{"formula": "TiZrGe2Si2", "sg": "C2", "case": "arsenic dopant on a silicon site (14-fold site), substituted fraction x = 1/12", "xc": "DFT (PBE)", "remark": "doubtful: it includes the strain energy of another functional's geometry", "substitution energy [eV]": -0.3}
{"formula": "tungsten diphosphide", "sg": "C2/m", "case": "(100) slab, 14.8 Å thick film", "xc": "DFT (PBEsol)", "electron work function [eV]": 4.7}
{"formula": "HfGeZrTiO8", "sg": "Pm", "xc": "HSE06 hybrid DFT", "computed widest band gap in the vicinity of the Fermi level [eV]": 3.544, "computed HOMO-LUMO energy gap ΔEHL [eV]": 3.544}
{"formula": "TaSe2", "sg": "P63/mmc", "case": "neutral Ta vacancy, 24-atom cell", "xc": "PBE+D3(BJ)", "near-Fermi-level density of states (DOS, window half-width ≈ 0.4 eV) [states/eV per atom]": 0.579}